DFT results

When Ba₄O₃F₂ (C2/m) is calculated with PBEsol (remark: without LO-TO splitting), the highest zone-center phonon is 365 cm-1.